Computed values

crystal  symmetry  system  method  computed bandgap [eV]
tetragonal Ca2LaCP  P4mm  ε_biax = +1.5% in the (001) plane, all other strains zero  DFT (PBEsol)  0.0